Computed values

| formula | system | theory | remark | result |
|---|---|---|---|---|
| bare monoclinic HfO2(-111) | surface O atom (bonded to 3 Hf, and to Zr of the adsorbate; 0.4 Å below the adsorbate-free surface's top heavy atom) beside intact adsorbed ZrCp(NMe2)3, coverage 0.76 per nm² | r2SCAN ΔSCF on r2SCAN+rVV10 geometries | its lab check passed, but had no case like this | core-level O 1s binding energy (from the vacuum level of the adsorbate-free surface, calibrated to one measured line) 535.19 eV; core-level O 1s binding-energy shift (relative to the substrate's own line) -0.29 eV; initial-state part of the O 1s shift (relative to the substrate's own line) -0.13 eV; final-state (screening) part of the O 1s shift (relative to the substrate's own line) -0.16 eV |
| (101) face of alpha-cristobalite SiO₂ with 2.4 O-bound trimethylsilyl groups and 2.4 OH groups per square nanometre | O atom (in a molecule with no bond to the surface; bonded to C; accepting 2 H bonds from O) of intact adsorbed 2,2,6,6-tetramethyl-3,5-heptanedione (enol), coverage 0.61 per nm² | HSE06 ΔSCF on r2SCAN+rVV10 geometries | its lab check passed, but had no case like this; one of several forms of this termination | core-level O 1s binding energy (from the vacuum level of the adsorbate-free surface, calibrated to one measured line) 536.93 eV; core-level O 1s binding-energy shift (relative to the substrate's own line) -0.30 eV |